## rutile GeO2 (space group P42/mnm), +1.6% uniaxial strain along [100], other dimensions held
PBE results
orientationally averaged effective hole mass (harmonic average): 1.436 m_0
E_strain: 1.851 meV atom⁻¹
uniaxial stress σ (positive in tension): 3.926 GPa

## Pb6Se7Sn (space group #148)
rSCAN results
remark: doubtful
orientationally averaged effective hole mass (harmonic average): 0.096 m_0